Task: estimate the TASK result for Ti3InO [#221].
Answer: magnetization M 0.81 μ_B/atom

Q: What does hybrid DFT (HSE06) give for Hf2Mo [#139]?
A: The ΔE_f is 0.04 eV/atom.

Q: What does DFT (PBEsol) give for Mg2S3O [#4]?
A: The minimum optical phonon frequency ω_min at the Γ point (imaginary modes negative) is 97.58 cm^-1, the direction-averaged optical dielectric constant is 6.053 and the mean long-wavelength refractive index is 2.460.

Q: What does DFT-LDA give for MgZn3S4 [P-43m] (remark: without LO-TO splitting)?
A: The highest optical phonon frequency at Γ is 374 cm^-1.

Q: What does DFT (PBEsol) give for BaAgSnSb [#63] (in the unit cell of BaCuSnSb)?
A: The D(E) averaged from about 0.2 eV below to about 0.2 eV above E_F is 0.350 states/eV per atom.

Task: estimate the DFT (r2SCAN) result for BeZnGe2As4 [I-4].
Answer: minimum optical phonon frequency ω_min at the Γ point (imaginary modes negative) 90.53 cm^-1, average κ_L at 300 K 27.34 W m⁻¹ K⁻¹, lattice thermal conductivity perpendicular to the c axis at 300 K 28.12 W m⁻¹ K⁻¹, κ_L along the c axis at 300 K 25.77 W m⁻¹ K⁻¹ and average lattice thermal conductivity of the isotopically pure crystal at 300 K 28.64 W m⁻¹ K⁻¹

Task: estimate the PBEsol+DMFT result for BaTiN2 [#129].
Answer: max. long-lived d moment (PM state) 0.013 μB and largest instantaneous d-shell magnetic moment 1.382 μB

Q: What does EAM (force field) give for Co2CuAl [#139]?
A: The minimum optical phonon frequency ω_min at the Γ point (imaginary modes negative) is 168.4 cm^-1.

Task: estimate the PET-OMat-S (machine-learned potential) result for MnPtCu2 [#139].
Answer: ΔE_f -0.19 eV/atom

Q: What does DFT (r2SCAN) give for Au8Mn3Cu [#12]?
A: The magnetization M is 1.06 μ_B/atom.

Q: What does DFT (PBEsol) give for SrLa [#129]?
A: The D(E) averaged from about 0.2 eV below to about 0.2 eV above E_F is 1.216 states/eV per atom, the polycrystalline shear modulus in the Voigt-Reuss-Hill approximation is 10.58 GPa, the Young's modulus E in the Hill approximation is 26.68 GPa, the elastic tensor component C11 is 42.04 GPa, the elastic tensor component C12 is -1.22 GPa and the elastic tensor component C13 is 13.44 GPa.

Task: estimate the PET-MAD-S 1.6 (machine-learned potential) result for Na2BeGeSeS3 [P1].
Answer: ΔE_f -1.03 eV/atom

Task: estimate the SCAN+rVV10 result for SnSiGe2 [Pmm2] (-0.8% uniaxial strain along [100]).
Answer: volume per atom 24.5 Å3/atom

Q: What does DFT (r2SCAN) give for Be4Zn4S5Se3 [R3m] (remark: without LO-TO splitting)?
A: The highest optical phonon frequency at Γ is 615 cm^-1.

Q: What does DFT (r2SCAN) give for Y3Sc2In2N7 [#166] (remark: without LO-TO splitting)?
A: The highest optical phonon frequency at Γ is 611 cm^-1.

Task: estimate the SevenNet-0 (machine-learned potential) result for SrCdC2N4 [Cmcm].
Answer: ΔE_f -0.44 eV/atom